Simulation summary

Ru/Ir(111) surface alloy with 0.25 ML Ru in the top layer | RPBE (remark: the added element's arrangement is assumed) | work function 5.24 eV
the gas-phase dissociative ionization e⁻ + PdH(acac) → Pd(acac)⁺ + H + 2 e⁻, acac: acetylacetonato | B2GP-PLYP-D3(BJ)//ωB97X-D3(BJ) (remark: not checked against measurements) | thermochemical threshold energy at 0 K 9.74 eV
amorphous InGaZnO4 of low density (4.75 g/cm³), O atom (bonded to 1 In, 1 Ga and 1 Zn; 3.95 Å from the defect) at an O vacancy (charge +2; the missing O was bonded to 3 In; nearest metals In at 2.4 Å, In at 2.6 Å, In at 2.9 Å, Zn at 3.1 Å and In at 4.0 Å) | LAK on r²SCAN geometries (remark: such values missed their lab check; a learned potential made the glass) | quadrupole coupling C_Q of ¹⁷O 5.49 MHz
dried amorphous SiO₂ substrate with exposed, strained silicon sites and 1.4 × 10¹⁴ free OH groups per cm², surface Si atom (bonded to 3 O, and to Cl of the adsorbate; 1.5 Å below the adsorbate-free surface's top heavy atom) beside reacted Si(nPr)Cl3 (split into C3H7Cl2Si (on O) and Cl (on Si)), coverage 0.69 × 10¹⁴ cm⁻² | PBEsol ΔSCF on r²SCAN+rVV10 geometries (remark: its lab check passed, but had no case like this; one small patch, and a learned potential made the glass; the surface is metastable, as it has a lower form; other products may be lower) | core-level Si 2p3/2 binding energy (from the vacuum level of the adsorbate-free surface, calibrated to one measured line) 108.92 eV | core-level Si 2p3/2 binding-energy shift (relative to the substrate's own line) 0.35 eV
zinc-blende AsGa (F4̄3m, no. 216), Al_Ga defect, charge-neutral | r²SCAN | on-site force constant of Al (in any direction) 10.3 eV/Å²
monoclinic HfO2 (P21/c), Se on O's site, in its lowest form at each charge | HSE (remark: not checked against measurements) | transition level above the valence band top at a hydrostatic volume change of -1.5% (+2/0) 2.249 eV | transition level above the valence band top at a hydrostatic volume change of +1.5% (+2/0) 2.308 eV | transition level above the valence band top at -2% biaxial strain in the (001) plane (+2/0) 2.432 eV | transition level above the valence band top at +2% biaxial strain in the (001) plane (+2/0) 2.200 eV | transition level above the valence band top at -1% strain under uniaxial stress along [100] (+2/0) 2.273 eV | transition level above the valence band top at +1% strain under uniaxial stress along [100] (+2/0) 2.279 eV
In-P bond breaking by H2O in the water-solvated In(OH)₂(H₂O)-PH₂ cluster model of InP, 4 extra explicit H2O, pure water, hydrolysis reaction | ωB97M-V/SMD//B3LYP-D4 (remark: this method missed its lab check; the change with temperature is unreliable; rough, as its top isn't a saddle; the metal has fewer neighbors than in many solids, so may react far more easily than its film; the metal may hold too few waters; ωB97M-V's barriers on metals are below measured ones) | Gibbs energy barrier at 80 °C (largest rise from the reactants or any minimum reached first) 117.2 kJ/mol | log10 of the Eyring rate per bond in s⁻¹ (80 °C, in pure water) -4.5 | Gibbs energy barrier at 160 °C (largest rise from the reactants or any minimum reached first) 132.4 kJ/mol | log10 of the Eyring rate per bond in s⁻¹ (160 °C, in pure water) -3.0
one Kr atom on free-standing monolayer h-BN with a four-atom hole (one N and its three neighbours) whose 6 rim atoms are replaced by O | rev-vdW-DF2 on r²SCAN+rVV10 geometries (remark: r2SCAN+rVV10 missed its lab check on the few such cases measured) | adsorption energy (in its physisorption well, negative if bound) -0.139 eV
gaseous Zr(MeCp)Me(OMe), name: methoxo(methyl)(methylcyclopentadienyl)zirconium | ωB97X-D3(BJ) | zero-point energy 5.112 eV
AlHI* -> AlH* + I* on γ-TiAl(110) with Al termination | harmonic transition-state theory on optB88-vdW//rev-vdW-DF2 (remark: the same calculation in rev-vdW-DF2 missed its lab check on barriers) | log10 of the forward rate constant in s⁻¹ (200 °C) 11.4 | log10 of the forward rate constant in s⁻¹ (300 °C) 11.7 | log10 of the forward rate constant in s⁻¹ (400 °C) 11.9 | log10 of the backward rate constant in s⁻¹ (300 °C, per site at unit coverages) 11.7
a-In-Ga-O (cation ratio In:Ga = 1:1), H on metal at an O vacancy holding two H (charge +2) | HSE06 on r²SCAN geometries (remark: such values missed their lab check, which had only other elements; a learned potential made the glass; some sites aren't minima in HSE06) | size of the quadrupole coupling C_Q of ²H (mean over 4 sites) 0.077 MHz | size of the quadrupole coupling C_Q of ²H (lowest of 4 sites) 0.062 MHz | size of the quadrupole coupling C_Q of ²H (highest of 4 sites) 0.086 MHz | scatter (1σ) of the size of the quadrupole coupling C_Q of ²H (over 4 sites) 0.011 MHz
fluorinated monoclinic ZrO₂(1̄11) surface (18.0 F/nm²) | HSE06 ΔSCF on r²SCAN+rVV10 geometries (remark: its lab check passed, but had no case like this; the surface is metastable, as it has a lower form; its calibration, in a metal, may not carry over) | core-level Zr 3d5/2 binding energy (interior line, about 5 Å deep, from the vacuum level, calibrated to one measured line) 189.14 eV